When a neutral N vacancy (site 2 of 3) in W4MoN5 in P-6m2 (40-atom cell, from the pure elements) is calculated with PET-OMAD-S (machine-learned potential), the formation energy is 0.80 eV.

When a neutral missing N atom (next to 3 Al and 3 Y) in trigonal YScAlN₃ in #156 (24-atom cell, μi = μi(pure element)) is calculated with PET-OMat-S+D3(BJ) (machine-learned potential), the formation energy is 3.69 eV.

When a neutral Zr vacancy (site 1 of 2) in Zr3SiO8 in Cmmm (24-atom cell, from the pure elements) is calculated with DFT (PBE) (remark: doubtful: it includes the strain energy of another functional's geometry), the formation energy is 14.58 eV.

When a neutral C interstitial in AgAl3 in P4/mmm (under -1% of biaxial strain in the (001) plane, 32-atom cell, Ag-rich) is calculated with PET-OMat-S (machine-learned potential), the formation energy is 1.26 eV.